First-principles data

We ran r²SCAN on InGa2AlO6 (R3) (R3 order with 23% unlike pairs) (remark: doubtful: it includes the strain energy of another functional's geometry) and found that its energy relative to the R3 order with 54% unlike pairs is 3.853 meV/atom.